Relaxed structures from a DFT study of an As dangling bond (backed by two Ga) near the interface of Al2O3 on As-terminated GaAs(001)

They can include metastable forms and reference structures, such as a clean host or a free molecule. Learned potentials proposed many of the starting structures, and made any amorphous part.

A reaction's end (Al56As56Ga48H4O78, charge +1, net moment 1 μB), relaxed in r2SCAN:
242
Lattice="11.3358 0 0 0 11.3358 0 -0.0883 -0.3394 31.3893" pbc="T T T"
As 9.618 3.471 0.048
As 3.624 3.531 0.274
As 1.107 6.534 0.272
As 7.533 7.313 0.323
As 0.862 0.41 0.382
H 0.04 5.479 0.511
As 10.319 10.03 0.565
As 4.842 10.161 0.744
As 6.551 0.595 0.928
Ga 8.564 5.283 1.399
Ga 11.148 2.524 1.628
Ga 2.689 5.277 1.694
Ga 5.364 2.683 1.76
Ga 0.022 8.073 1.814
Ga 5.881 8.183 1.878
Ga 2.738 11.026 1.89
Ga 8.56 10.945 2.083
As 7.054 3.981 3.008
As 4.215 6.748 3.05
As 9.821 6.686 3.122
As 1.297 3.859 3.155
As 4.101 1.176 3.286
As 9.917 1.17 3.298
As 1.419 9.494 3.256
As 7.123 9.544 3.453
Ga 5.625 5.336 4.495
Ga 8.387 2.578 4.574
Ga 11.248 5.302 4.554
Ga 2.845 8.079 4.615
Ga 11.312 10.979 4.635
Ga 2.685 2.552 4.683
Ga 8.525 8.048 4.714
Ga 5.579 11.047 4.651
As 7.019 1.124 6.02
As 9.826 3.937 6.025
As 4.196 3.962 5.999
As 1.365 6.692 5.998
As 6.999 6.693 6.045
As 4.186 9.577 6.029
As 1.341 1.069 6.083
As 9.905 9.556 6.057
Ga 5.591 2.53 7.417
Ga 11.228 2.493 7.442
Ga -0.014 8.131 7.431
Ga 5.612 8.173 7.43
Ga 8.435 10.995 7.418
Ga 2.775 5.33 7.45
Ga 8.422 5.311 7.467
Ga 2.775 10.986 7.466
As 4.204 1.095 8.849
As 9.861 6.747 8.845
As 9.816 1.08 8.863
As 1.335 3.902 8.856
As 7 3.904 8.874
As 4.18 6.783 8.853
As 1.359 9.553 8.866
As 7.026 9.577 8.864
Ga 5.607 5.374 10.238
Ga 11.237 10.962 10.227
Ga 2.774 2.498 10.26
Ga 8.4 2.488 10.293
Ga 11.247 5.322 10.267
Ga 8.443 8.142 10.272
Ga 2.765 8.165 10.299
Ga 5.619 11.025 10.269
As 1.336 1.03 11.61
As 4.18 3.996 11.641
As 7.022 1.071 11.749
As 9.785 3.949 11.699
As 1.337 6.723 11.698
As 7.048 6.706 11.717
As 4.194 9.607 11.687
As 9.832 9.564 11.694
Ga 11.242 2.469 12.945
Ga 5.619 2.624 13.033
Ga 5.623 8.168 13.037
Ga 2.758 5.335 13.135
Ga 11.209 8.095 13.084
Ga 2.721 10.973 13.089
Ga 8.458 10.97 13.163
Ga 8.385 5.288 13.263
As 3.941 1.407 14.286
As 1.275 3.826 14.401
As 9.925 1.112 14.459
As 4.247 6.81 14.504
As 1.302 9.489 14.485
As 7.021 9.484 14.539
As 6.965 3.82 14.733
As 9.865 6.732 14.652
H 5.233 0.822 15.209
Ga 0.1 11.106 15.844
Ga 11.172 5.067 15.893
Ga 2.816 8.211 15.927
Ga 2.666 2.594 15.997
Ga 5.435 5.306 16.04
Ga 8.431 8.167 16.046
Ga 8.57 2.377 16.078
Ga 5.949 10.948 16.137
As 1.859 6.109 17.01
As 3.737 10.244 17.125
As 9.588 10.102 17.168
As 1.845 0.651 17.383
As 10.125 3.585 17.496
As 3.617 4.388 17.454
As 7.039 6.665 17.522
As 7.739 0.425 17.566
H 1.36 6.339 18.421
Al 8.717 5.205 18.611
Al 10.077 9.86 19.49
Al 4.285 10.277 19.489
O 9.771 6.112 19.694
Al 6.423 7.402 19.747
O 10.936 8.339 19.94
O 5.38 0.319 20.044
O 5.097 8.742 20.014
O 8.216 4.339 20.169
O 2.267 7.493 20.234
O 8.475 10.115 20.192
O 2.617 10.325 20.172
Al 7.329 0.109 20.328
O 2.765 1.982 20.272
O 5.514 3.253 20.42
Al 1.238 9.078 20.403
O 0.115 10.66 20.406
Al 1.519 0.576 20.453
O 5.156 6.265 20.464
O 8.279 1.607 20.591
Al 4.484 1.795 20.588
O 0.293 1.963 20.625
O 0.389 4.631 20.627
Al 3.972 7.564 20.717
Al 7.276 3.076 20.85
O 2.877 4.681 20.819
Al 1.584 5.91 20.799
O 7.781 7.743 20.807
Al 9.923 4.757 20.941
Al 9.63 7.416 20.928
Al 1.569 3.269 20.958
Al 4.626 4.703 21.151
Al 10.018 1.664 21.312
Al 7.915 9.219 21.911
O 9.725 3.272 22.086
O 7.234 10.908 22.142
O 9.77 6.056 22.182
O 9.661 8.883 22.168
O 1.104 9.057 22.175
O 1.81 0.619 22.305
O 4.439 1.695 22.353
Al 10.974 10.113 22.432
O 10.181 0.39 22.502
O 1.353 6.369 22.515
O 3.793 7.721 22.451
O 7.037 2.916 22.618
O 1.512 3.444 22.899
O 4.879 4.533 22.864
O 4.198 10.25 22.922
Al 3.445 0.389 23.043
Al 2.102 7.908 23.04
O 6.71 8.513 23.182
Al 4.969 8.811 23.282
Al 8.601 3.063 23.443
Al 5.476 2.606 23.468
Al 1.379 1.801 23.596
Al 1.335 5.061 23.717
Al 7.54 0.22 23.775
Al 9.562 5.938 23.912
O 8.67 1.541 24.241
O 11.247 10.338 24.217
O 6.04 0.943 24.38
O 8.519 4.514 24.383
O 2.778 1.131 24.514
O 8.775 7.394 24.467
Al 10.078 0.408 24.567
O -0.007 1.803 24.626
Al 4.625 5.061 24.604
O 2.785 5.617 24.596
O 8.689 10.404 24.569
O 11.125 5.375 24.658
O 2.089 8.493 24.688
Al 6.761 7.66 24.839
O 4.958 3.319 24.961
O 6.308 5.929 25.034
O 4.95 8.239 24.95
Al 9.138 8.881 25.366
Al 0.809 9.519 25.434
Al 3.514 9.003 25.829
Al 7.523 4.892 25.855
O 4.277 10.597 25.946
Al 5.635 0.369 26.015
Al 2.882 0.55 26.207
O 7.588 8.518 26.279
O 10.75 8.745 26.308
Al 0.003 1.991 26.414
Al 2.755 6.034 26.393
O 1.941 10.35 26.426
O 10.324 0.513 26.511
O 4.172 5.043 26.498
Al 10.842 5.129 26.498
O 9.009 5.635 26.618
Al 4.746 3.387 26.74
O 1.733 1.88 26.828
O 7.017 0.059 26.939
O 4.481 1.515 26.852
O 10.626 3.474 26.966
O 6.575 3.828 26.969
O 1.159 5.613 26.972
O 3.189 7.683 26.981
Al 7.718 8.401 28.007
Al 11.128 8.68 28.13
Al 10.343 0.315 28.285
O 3.768 3.154 28.433
Al 8.85 5.665 28.399
O 7.429 6.734 28.501
Al 1.752 2.37 28.577
O 9.415 8.599 28.632
Al 6.959 0.138 28.657
O 11.219 1.776 28.718
Al 6.834 3.571 28.746
O 10.568 5.521 28.669
O 1.059 7.621 28.695
O 0.205 10.34 28.674
Al 4.46 1.398 28.763
Al 2.977 7.71 28.776
O 8.504 4.025 28.878
Al 1.063 5.741 28.917
O 5.155 -0.24 28.995
O 6.253 1.93 29.002
O 8.817 0.015 29.124
O 2.676 0.891 29.078
Al 10.553 3.539 29.073
O 2.927 5.899 29.087
O 1.075 3.899 29.156
O 7.118 9.537 29.239
O 4.855 7.793 29.299
O 5.678 4.855 29.404
O 2.955 9.432 29.384
Al 3.919 4.491 29.645
Al 1.762 10.747 29.564
Al 4.77 9.55 29.746
Al 6.113 6.567 29.75
Al 8.809 9.73 29.97
H 6.839 0.424 30.861

A reaction's end (Al56As56Ga48H4O78, charge +1, net moment 1 μB), relaxed in r2SCAN:
242
Lattice="11.3358 0 0 0 11.3358 0 -0.0883 -0.3394 31.3893" pbc="T T T"
As 9.623 3.462 0.051
As 3.637 3.515 0.271
As 1.119 6.522 0.275
As 7.545 7.307 0.312
As 0.874 0.402 0.386
H 0.053 5.467 0.522
As 10.332 10.019 0.557
As 4.857 10.151 0.741
As 6.568 0.584 0.923
Ga 8.581 5.279 1.4
Ga 11.165 2.517 1.623
Ga 2.707 5.265 1.692
Ga 5.386 2.673 1.758
Ga 0.041 8.065 1.815
Ga 5.9 8.175 1.876
Ga 2.76 11.017 1.89
Ga 8.581 10.934 2.079
As 7.078 3.969 3.006
As 4.241 6.733 3.044
As 9.844 6.676 3.123
As 1.319 3.845 3.152
As 4.13 1.163 3.287
As 9.941 1.158 3.292
As 1.445 9.482 3.253
As 7.148 9.532 3.448
Ga 5.653 5.324 4.493
Ga 8.417 2.566 4.573
Ga 11.277 5.29 4.554
Ga 2.874 8.064 4.611
Ga 0.004 10.97 4.63
Ga 2.715 2.541 4.679
Ga 8.551 8.039 4.713
Ga 5.612 11.031 4.656
As 7.062 1.107 6.021
As 4.23 3.946 5.994
As 9.862 3.919 6.024
As 1.402 6.675 5.996
As 7.031 6.678 6.041
As 4.223 9.553 6.029
As 1.376 1.054 6.074
As 9.938 9.544 6.051
Ga 5.628 2.51 7.41
Ga 11.273 2.48 7.442
Ga 0.022 8.119 7.423
Ga 5.65 8.149 7.438
Ga 8.485 10.984 7.428
Ga 2.815 5.312 7.452
Ga 8.459 5.298 7.46
Ga 2.811 10.968 7.454
As 4.242 1.071 8.834
As 9.903 6.731 8.833
As 9.887 1.058 8.876
As 1.381 3.884 8.859
As 7.044 3.88 8.86
As 4.224 6.75 8.865
As 1.402 9.535 8.855
As 7.07 9.561 8.86
Ga 5.652 5.323 10.246
Ga 2.82 2.465 10.256
Ga 8.458 2.477 10.277
Ga 11.294 5.316 10.26
Ga 2.801 8.147 10.29
Ga 8.496 8.129 10.264
Ga -0.019 10.942 10.255
Ga 5.652 11 10.26
As 1.428 1.002 11.654
As 7.071 1.057 11.709
As 4.228 3.932 11.653
As 9.84 3.942 11.686
As 1.379 6.715 11.698
As 7.101 6.681 11.69
As 9.9 9.535 11.697
As 4.219 9.588 11.677
Ga 11.293 2.451 12.925
Ga 5.687 2.573 13.047
Ga 5.633 8.111 12.987
Ga 2.799 5.302 13.105
Ga 11.293 8.102 13.125
Ga 8.494 10.949 13.112
Ga 8.459 5.307 13.246
Ga 2.842 10.981 13.166
As 9.933 1.112 14.41
As 1.343 3.79 14.377
As 4.293 1.202 14.463
As 4.263 6.768 14.476
As 7.023 9.453 14.457
As 1.379 9.498 14.557
As 7.027 3.852 14.679
As 9.922 6.739 14.68
Ga 5.854 11.143 15.737
Ga 0.05 11.101 15.833
Ga 2.765 2.534 15.928
Ga 11.231 5.014 15.907
Ga 8.575 2.398 16.012
Ga 5.467 5.274 16
Ga 2.887 8.136 16.004
Ga 8.407 8.171 16.04
As 1.94 5.981 17.023
As 9.444 10.183 17.129
As 3.836 10.818 17.304
As 7.57 0.519 17.396
As 1.653 0.802 17.396
As 3.711 4.281 17.432
As 10.112 3.56 17.482
As 7.028 6.656 17.509
H 4.415 0.893 17.672
H 1.452 6.177 18.448
Al 8.714 5.2 18.592
Al 9.986 9.911 19.464
Al 4.262 10.33 19.609
O 9.757 6.114 19.685
Al 6.381 7.414 19.724
O 10.855 8.384 19.888
O 5.047 8.758 20.006
O 5.39 0.339 20.182
O 8.201 4.343 20.159
O 2.206 7.508 20.224
O 8.381 10.153 20.174
O 2.555 10.327 20.187
O 2.734 1.984 20.286
O 5.489 3.281 20.438
O 5.11 6.287 20.449
Al 1.163 9.091 20.384
O 0.047 10.686 20.4
Al 7.259 0.129 20.452
Al 1.469 0.589 20.456
O 8.236 1.614 20.587
Al 4.454 1.834 20.612
O 0.258 1.979 20.646
O 0.356 4.632 20.637
Al 3.916 7.578 20.698
O 2.848 4.69 20.816
Al 1.548 5.914 20.786
O 7.74 7.755 20.788
Al 7.25 3.097 20.855
Al 9.893 4.768 20.942
Al 9.588 7.431 20.898
Al 1.541 3.277 20.969
Al 4.596 4.73 21.159
Al 9.982 1.677 21.32
Al 7.87 9.208 21.922
O 9.684 3.283 22.093
O 9.615 8.897 22.147
O 9.731 6.076 22.172
O 1.035 9.054 22.158
O 7.226 10.902 22.211
O 1.775 0.621 22.311
O 4.389 1.736 22.378
O 3.743 7.746 22.433
Al 10.924 10.129 22.428
O 10.134 0.406 22.512
O 1.323 6.372 22.508
O 7.011 2.92 22.626
O 1.489 3.45 22.906
O 4.858 4.573 22.871
O 4.198 10.277 22.874
Al 3.416 0.4 23.044
Al 2.052 7.921 23.023
O 6.668 8.5 23.175
Al 4.927 8.819 23.272
Al 5.454 2.612 23.484
Al 8.572 3.072 23.459
Al 1.353 1.807 23.602
Al 1.311 5.071 23.716
Al 7.524 0.229 23.832
Al 9.534 5.953 23.904
O 11.22 10.348 24.212
O 8.648 1.557 24.273
O 6.014 0.958 24.397
O 8.49 4.532 24.387
O 2.749 1.129 24.519
O 8.751 7.409 24.466
Al 10.06 0.418 24.585
O -0.03 1.813 24.636
Al 4.598 5.078 24.61
O 2.755 5.628 24.601
O 8.675 10.413 24.603
O 11.097 5.386 24.65
O 2.059 8.511 24.671
Al 6.723 7.672 24.842
O 4.911 8.254 24.941
O 4.928 3.336 24.965
O 6.281 5.945 25.048
Al 9.113 8.882 25.383
Al 0.78 9.529 25.429
Al 3.477 9.015 25.829
Al 7.501 4.911 25.865
O 4.252 10.605 25.943
Al 5.607 0.378 26.029
Al 2.858 0.557 26.212
O 7.555 8.521 26.282
O 10.731 8.75 26.311
Al -0.017 1.999 26.428
Al 2.726 6.041 26.398
O 1.921 10.35 26.423
O 10.311 0.516 26.519
O 4.146 5.055 26.503
Al 10.818 5.136 26.489
O 8.994 5.646 26.626
Al 4.723 3.399 26.745
O 1.715 1.888 26.829
O 6.997 0.063 26.939
O 4.458 1.524 26.857
O 10.605 3.484 26.968
O 6.553 3.838 26.971
O 1.128 5.625 26.974
O 3.159 7.692 26.979
Al 7.695 8.401 28.011
Al 11.111 8.683 28.136
Al 10.33 0.316 28.294
O 3.748 3.161 28.434
Al 8.836 5.669 28.41
O 7.41 6.734 28.498
Al 1.74 2.377 28.578
O 9.395 8.602 28.629
Al 6.944 0.143 28.66
O 11.204 1.782 28.713
Al 6.817 3.576 28.747
O 10.549 5.524 28.693
O 1.042 7.627 28.704
O 0.193 10.343 28.677
Al 4.444 1.405 28.771
Al 2.962 7.714 28.777
O 8.486 4.028 28.883
Al 1.044 5.747 28.925
O 5.141 -0.234 28.995
O 6.237 1.936 29.001
O 8.801 0.012 29.127
O 2.661 0.893 29.072
Al 10.54 3.547 29.081
O 2.911 5.903 29.082
O 1.063 3.903 29.156
O 7.096 9.538 29.241
O 4.843 7.791 29.296
O 5.66 4.858 29.405
O 2.95 9.436 29.382
Al 3.903 4.495 29.647
Al 1.754 10.747 29.565
Al 4.769 9.55 29.743
Al 6.101 6.567 29.753
Al 8.791 9.726 29.977
H 6.855 0.414 30.855

A reaction's end (Al56As56Ga48H4O78, charge +1, net moment 1 μB), relaxed in r2SCAN:
242
Lattice="11.3358 0 0 0 11.3358 0 -0.0883 -0.3394 31.3893" pbc="T T T"
As 9.624 3.467 0.049
As 3.634 3.522 0.273
As 1.118 6.527 0.272
As 7.543 7.311 0.314
As 0.872 0.405 0.382
H 0.054 5.472 0.52
As 10.327 10.025 0.559
As 4.857 10.156 0.741
As 6.567 0.59 0.922
Ga 8.579 5.283 1.398
Ga 11.163 2.521 1.625
Ga 2.705 5.272 1.694
Ga 5.382 2.678 1.757
Ga 0.038 8.07 1.813
Ga 5.899 8.181 1.879
Ga 2.758 11.022 1.888
Ga 8.578 10.942 2.083
As 7.075 3.975 3.005
As 4.237 6.741 3.049
As 9.841 6.68 3.123
As 1.317 3.852 3.156
As 4.126 1.167 3.287
As 9.939 1.164 3.298
As 1.443 9.486 3.251
As 7.145 9.539 3.454
Ga 5.651 5.33 4.494
Ga 8.412 2.575 4.575
Ga 11.272 5.297 4.558
Ga 2.87 8.073 4.615
Ga 0.006 10.972 4.632
Ga 2.713 2.546 4.682
Ga 8.55 8.044 4.716
Ga 5.606 11.04 4.661
As 7.053 1.121 6.026
As 9.855 3.928 6.03
As 4.228 3.953 5.998
As 1.396 6.685 6
As 7.029 6.683 6.045
As 4.215 9.563 6.036
As 1.375 1.058 6.08
As 9.942 9.546 6.055
Ga 5.623 2.526 7.426
Ga 11.267 2.483 7.441
Ga 0.021 8.123 7.439
Ga 5.644 8.156 7.438
Ga 8.482 10.992 7.415
Ga 2.811 5.321 7.45
Ga 8.453 5.306 7.472
Ga 2.807 10.977 7.472
As 7.069 9.575 8.845
As 4.235 1.089 8.854
As 9.874 1.063 8.87
As 1.378 3.89 8.853
As 7.036 3.898 8.885
As 9.899 6.735 8.852
As 4.218 6.756 8.867
As 1.399 9.542 8.878
Ga 2.805 2.488 10.273
Ga 8.454 2.476 10.282
Ga 5.638 5.348 10.274
Ga 11.291 5.302 10.268
Ga 8.481 8.148 10.259
Ga 2.811 8.151 10.306
Ga 5.671 11.018 10.257
Ga 11.295 10.953 10.261
As 1.389 1.029 11.653
As 7.078 1.066 11.733
As 4.223 3.942 11.681
As 9.838 3.919 11.7
As 1.379 6.702 11.697
As 7.082 6.734 11.705
As 4.254 9.604 11.671
As 9.864 9.556 11.705
Ga 11.263 2.435 13.001
Ga 5.682 2.568 13.077
Ga 2.796 5.311 13.138
Ga 11.252 8.088 13.079
Ga 5.683 8.2 13.061
Ga 2.852 11.014 13.096
Ga 8.433 5.308 13.198
Ga 8.486 10.965 13.17
As 1.345 3.778 14.419
As 1.4 9.494 14.407
As 9.91 1.086 14.53
As 4.246 1.204 14.46
As 4.282 6.813 14.484
As 9.895 6.709 14.618
As 7.015 9.572 14.602
As 7.02 3.895 14.663
Ga 0.189 11.065 15.804
Ga 11.215 5.04 15.894
Ga 2.83 8.19 15.901
Ga 5.628 11.159 15.894
Ga 2.79 2.517 15.965
Ga 5.464 5.306 16.008
Ga 8.435 8.133 16.034
Ga 8.524 2.462 16.061
As 1.902 6.084 16.994
As 9.967 9.721 17.082
As 3.696 10.21 17.154
As 1.856 0.634 17.383
As 3.674 4.36 17.431
As 7.083 0.989 17.503
As 10.123 3.591 17.491
As 7.029 6.666 17.512
H 6.062 2.1 17.762
H 1.423 6.329 18.409
Al 8.704 5.207 18.596
Al 10.051 9.858 19.456
Al 4.249 10.273 19.51
O 9.736 6.122 19.692
Al 6.39 7.408 19.731
O 10.906 8.338 19.966
O 5.065 8.738 20.017
O 8.421 10.166 20.045
O 5.332 0.302 20.087
O 8.189 4.343 20.154
O 2.236 7.498 20.236
O 2.58 10.325 20.179
Al 7.276 0.124 20.317
O 2.73 1.988 20.267
Al 1.484 0.58 20.441
O 5.479 3.256 20.422
Al 1.202 9.081 20.403
O 0.075 10.667 20.396
O 5.131 6.266 20.458
O 8.248 1.609 20.562
Al 4.447 1.801 20.587
O 0.261 1.969 20.614
O 0.355 4.638 20.624
Al 3.941 7.56 20.717
Al 7.244 3.079 20.827
O 2.845 4.689 20.812
Al 1.549 5.916 20.797
O 7.746 7.77 20.79
Al 9.889 4.767 20.936
Al 9.597 7.427 20.921
Al 1.535 3.275 20.952
Al 4.595 4.706 21.146
Al 9.985 1.67 21.296
Al 7.86 9.209 21.918
O 9.691 3.277 22.074
O 9.607 8.918 22.137
O 7.229 10.902 22.118
O 9.733 6.068 22.178
O 1.065 9.063 22.177
O 1.776 0.621 22.297
O 4.401 1.704 22.353
Al 10.938 10.129 22.417
O 10.148 0.405 22.494
O 1.321 6.372 22.514
O 3.759 7.721 22.451
O 7.011 2.91 22.6
O 1.483 3.447 22.893
O 4.853 4.538 22.86
O 4.171 10.253 22.916
Al 3.413 0.391 23.035
Al 2.066 7.913 23.036
O 6.673 8.513 23.183
Al 4.929 8.81 23.285
Al 8.571 3.068 23.432
Al 5.451 2.609 23.457
Al 1.35 1.804 23.589
Al 1.31 5.063 23.714
Al 7.52 0.224 23.76
Al 9.535 5.943 23.91
O 8.642 1.548 24.236
O 11.212 10.341 24.208
O 6.017 0.937 24.364
O 8.49 4.518 24.375
O 2.749 1.132 24.507
O 8.753 7.405 24.459
Al 10.051 0.415 24.566
O -0.033 1.806 24.625
Al 4.602 5.061 24.599
O 2.761 5.616 24.592
O 8.66 10.409 24.563
O 11.099 5.376 24.653
O 2.059 8.494 24.684
Al 6.729 7.665 24.845
O 4.948 3.321 24.956
O 6.285 5.934 25.033
O 4.919 8.241 24.953
Al 9.113 8.888 25.364
Al 0.78 9.525 25.424
Al 3.481 9.01 25.831
Al 7.501 4.894 25.851
O 4.256 10.6 25.941
Al 5.618 0.369 26.006
Al 2.863 0.553 26.2
O 7.565 8.52 26.278
O 10.727 8.751 26.305
Al -0.017 1.991 26.414
Al 2.734 6.035 26.39
O 1.922 10.349 26.415
O 10.304 0.512 26.508
O 4.152 5.042 26.491
Al 10.822 5.129 26.494
O 8.99 5.633 26.613
Al 4.731 3.388 26.735
O 4.465 1.517 26.844
O 1.715 1.881 26.822
O 6.999 0.06 26.932
O 10.608 3.474 26.965
O 6.557 3.83 26.967
O 1.139 5.614 26.968
O 3.167 7.684 26.98
Al 7.703 8.398 28.006
Al 11.112 8.678 28.128
Al 10.329 0.311 28.283
O 3.754 3.153 28.428
Al 8.835 5.662 28.396
O 7.414 6.731 28.495
Al 1.738 2.369 28.57
O 9.399 8.597 28.63
Al 6.945 0.136 28.651
O 11.204 1.773 28.711
Al 6.819 3.57 28.743
O 10.552 5.52 28.666
O 1.044 7.62 28.695
O 0.194 10.338 28.67
Al 4.447 1.397 28.757
Al 2.964 7.707 28.775
O 8.489 4.023 28.878
Al 1.048 5.74 28.913
O 5.142 -0.241 28.991
O 6.239 1.929 28.996
O 8.803 0.009 29.121
O 2.663 0.889 29.068
Al 10.54 3.537 29.071
O 1.062 3.897 29.149
O 2.914 5.895 29.08
O 7.101 9.534 29.236
O 4.844 7.787 29.299
O 5.665 4.854 29.402
O 2.948 9.43 29.381
Al 3.907 4.488 29.641
Al 1.753 10.744 29.56
Al 4.766 9.546 29.742
Al 6.104 6.564 29.751
Al 8.794 9.724 29.973
H 6.855 0.418 30.855

A reaction's end (Al56As56Ga48H4O78, charge +1, net moment 1 μB), relaxed in r2SCAN:
242
Lattice="11.3358 0 0 0 11.3358 0 -0.0883 -0.3394 31.3893" pbc="T T T"
As 9.625 3.476 0.054
As 3.627 3.53 0.281
As 1.115 6.538 0.273
As 7.544 7.324 0.315
As 0.872 0.415 0.382
H 0.049 5.485 0.524
As 10.326 10.036 0.564
As 4.855 10.166 0.743
As 6.564 0.601 0.925
Ga 8.581 5.297 1.397
Ga 11.166 2.533 1.626
Ga 2.703 5.288 1.693
Ga 5.378 2.689 1.757
Ga 0.037 8.084 1.812
Ga 5.899 8.195 1.879
Ga 2.756 11.035 1.887
Ga 8.577 10.957 2.083
As 7.071 3.992 3.001
As 4.235 6.758 3.047
As 9.84 6.697 3.125
As 1.315 3.87 3.158
As 4.122 1.182 3.288
As 9.937 1.181 3.297
As 1.44 9.502 3.251
As 7.143 9.556 3.455
Ga 5.648 5.348 4.489
Ga 8.408 2.595 4.566
Ga 11.27 5.316 4.556
Ga 2.868 8.091 4.611
Ga 0.003 10.991 4.628
Ga 2.711 2.564 4.681
Ga 8.548 8.063 4.715
Ga 5.604 11.057 4.659
As 7.05 1.144 6.02
As 9.848 3.948 6.024
As 4.224 3.975 5.995
As 1.393 6.707 5.997
As 7.023 6.704 6.042
As 4.21 9.583 6.034
As 1.37 1.077 6.077
As 9.936 9.571 6.053
Ga 5.619 2.547 7.417
Ga 11.257 2.503 7.431
Ga 2.808 5.345 7.445
Ga 0.018 8.15 7.43
Ga 5.64 8.179 7.432
Ga 8.48 11.022 7.411
Ga 8.45 5.329 7.465
Ga 2.803 10.998 7.467
As 4.232 1.112 8.847
As 1.364 3.914 8.837
As 9.894 6.764 8.839
As 7.06 9.609 8.835
As 9.874 1.088 8.876
As 7.034 3.918 8.876
As 4.213 6.783 8.864
As 1.392 9.567 8.874
Ga 2.783 2.506 10.248
Ga 8.483 8.191 10.237
Ga 8.45 2.505 10.28
Ga 11.291 5.336 10.25
Ga 5.636 5.368 10.256
Ga 2.804 8.181 10.301
Ga 5.662 11.042 10.255
Ga 11.295 10.976 10.267
As 4.191 3.97 11.647
As 1.393 1.053 11.659
As 7.083 1.083 11.731
As 9.839 3.962 11.688
As 1.373 6.728 11.69
As 7.072 6.783 11.671
As 4.235 9.639 11.669
As 9.86 9.578 11.707
Ga 5.607 2.548 13.01
Ga 11.275 2.491 12.982
Ga 5.673 8.237 13.04
Ga 2.792 5.344 13.132
Ga 8.483 5.425 13.149
Ga 11.255 8.108 13.081
Ga 2.847 11.039 13.127
Ga 8.469 10.97 13.186
As 1.373 3.79 14.413
As 1.39 9.503 14.424
As 9.998 1.061 14.482
As 4.272 1.215 14.503
As 6.82 4.131 14.473
As 4.259 6.867 14.476
As 7.007 9.559 14.593
As 9.9 6.761 14.661
H 7.664 3.226 15.366
Ga 5.689 -0.172 15.933
Ga 11.24 5.052 15.861
Ga 2.824 8.226 15.908
Ga 0.169 11.001 15.855
Ga 2.795 2.528 15.989
Ga 5.401 5.421 16.067
Ga 8.473 8.235 16.089
Ga 8.922 1.99 16.461
As 1.887 6.122 16.99
As 9.661 10.091 17.151
As 3.715 10.229 17.159
As 1.862 0.634 17.387
As 3.647 4.394 17.456
As 7.062 6.679 17.517
As 7.165 0.812 17.615
As 10.244 3.635 17.563
H 1.379 6.374 18.391
Al 8.694 5.178 18.617
Al 10.042 9.836 19.467
Al 4.243 10.248 19.523
O 9.735 6.092 19.701
Al 6.394 7.381 19.748
O 10.9 8.314 19.957
O 5.062 8.709 20.017
O 5.312 0.268 20.113
O 8.418 10.105 20.141
O 8.191 4.304 20.154
O 2.234 7.467 20.241
O 2.57 10.294 20.177
Al 7.275 0.097 20.317
O 2.727 1.963 20.276
O 5.476 3.229 20.424
Al 1.194 9.052 20.41
O 0.07 10.639 20.423
Al 1.482 0.552 20.459
O 5.132 6.238 20.461
O 8.267 1.575 20.577
Al 4.444 1.774 20.595
O 0.261 1.943 20.628
O 0.362 4.615 20.637
Al 3.941 7.53 20.721
Al 7.243 3.037 20.819
O 2.85 4.662 20.825
Al 1.556 5.889 20.817
O 7.75 7.725 20.806
Al 9.896 4.737 20.946
Al 9.598 7.4 20.934
Al 1.538 3.248 20.963
Al 4.601 4.678 21.153
Al 9.989 1.641 21.316
Al 7.878 9.21 21.895
O 9.698 3.254 22.083
O 7.214 10.896 22.135
O 9.742 6.039 22.186
O 9.618 8.88 22.16
O 1.069 9.033 22.183
O 1.781 0.599 22.31
O 4.399 1.69 22.363
Al 10.942 10.1 22.427
O 10.153 0.379 22.516
O 1.328 6.351 22.529
O 3.767 7.699 22.454
O 7.012 2.887 22.596
O 1.486 3.426 22.904
O 4.86 4.518 22.866
O 4.161 10.229 22.929
Al 3.419 0.374 23.049
Al 2.076 7.894 23.046
O 6.684 8.501 23.177
Al 4.943 8.793 23.282
Al 8.568 3.048 23.434
Al 5.453 2.595 23.461
Al 1.354 1.784 23.599
Al 1.314 5.042 23.727
Al 7.517 0.207 23.77
Al 9.539 5.921 23.916
O 8.641 1.532 24.243
O 11.215 10.316 24.218
O 6.014 0.924 24.375
O 8.491 4.498 24.377
O 2.752 1.116 24.519
O 8.756 7.383 24.466
Al 10.051 0.395 24.565
O -0.031 1.788 24.63
Al 4.609 5.047 24.605
O 2.768 5.598 24.6
O 8.663 10.395 24.572
O 11.103 5.357 24.664
O 2.068 8.478 24.694
Al 6.744 7.65 24.836
O 4.954 3.308 24.962
O 6.289 5.92 25.033
O 4.931 8.227 24.951
Al 9.121 8.872 25.363
Al 0.787 9.507 25.434
Al 3.496 8.99 25.83
Al 7.502 4.879 25.852
Al 5.617 0.356 26.014
O 4.257 10.584 25.955
Al 2.862 0.537 26.211
O 7.572 8.507 26.278
O 10.731 8.732 26.313
Al -0.017 1.976 26.415
Al 2.742 6.021 26.395
O 1.918 10.34 26.427
O 10.304 0.5 26.518
O 4.16 5.03 26.499
Al 10.826 5.117 26.505
O 8.991 5.617 26.614
Al 4.735 3.375 26.741
O 1.713 1.868 26.831
O 6.999 0.048 26.939
O 4.465 1.505 26.852
O 10.612 3.46 26.976
O 6.561 3.819 26.974
O 1.147 5.6 26.972
O 3.177 7.67 26.985
Al 7.705 8.391 28.005
Al 11.114 8.668 28.133
Al 10.329 0.3 28.291
O 3.762 3.144 28.435
Al 8.835 5.654 28.395
O 7.417 6.724 28.499
Al 1.732 2.356 28.579
O 9.4 8.59 28.636
Al 6.946 0.129 28.656
O 11.204 1.762 28.728
Al 6.822 3.561 28.748
O 10.555 5.514 28.658
O 1.048 7.61 28.696
O 0.194 10.327 28.68
Al 4.449 1.389 28.761
Al 2.967 7.699 28.779
O 8.493 4.015 28.884
Al 1.052 5.73 28.912
O 5.144 -0.247 28.997
O 6.243 1.921 29.002
O 8.802 -0.001 29.13
O 2.665 0.882 29.076
Al 10.54 3.528 29.069
O 2.916 5.887 29.085
O 1.062 3.888 29.156
O 7.099 9.524 29.239
O 4.845 7.779 29.306
O 5.671 4.848 29.411
O 2.95 9.422 29.387
Al 3.912 4.482 29.643
Al 1.755 10.735 29.563
Al 4.769 9.539 29.745
Al 6.108 6.559 29.753
Al 8.791 9.713 29.978
H 6.847 0.433 30.858
